DFT results

Task: estimate the DFT-HSE06 result for the (Mg_Zn–V_Zn) defect complex in zinc oxide (charge +1, spin 3/2, about Cs symmetry, nucleus: Zn with 4 O at 1.94 to 2.00 Å, 2.0 Å from the atom with the most spin, mean of 2 alike, the higher in isotropic coupling's size of 2 such).
Answer: quadrupole coupling eQVzz/h of ⁶⁷Zn 16.8 MHz, field-gradient asymmetry η 0.29, net spin on the atom (in its Voronoi cell) 0.005 electrons, net s spin on the atom (in its PAW sphere) -0.005 electrons, net p spin on the atom (in its PAW sphere) -0.006 electrons and net d spin on the atom (in its PAW sphere) 0.017 electrons

Q: What does PBEsol on HSE06 geometries give for the (Mg_Zn–Zn_Ga) defect complex in monoclinic IGZO (P2/m, #10) (Ga and Zn ordered in rows, charge 0, spin 1/2, about C1 symmetry, nucleus: Zn with 4 O at 1.94 to 1.99 Å, part of the defect, 2.54 Å from the atom with the most spin)?
A: The quadrupole coupling eQVzz/h of ⁶⁷Zn is 6.89 MHz and the net spin on the atom (in its Voronoi cell) is 0.029 electrons.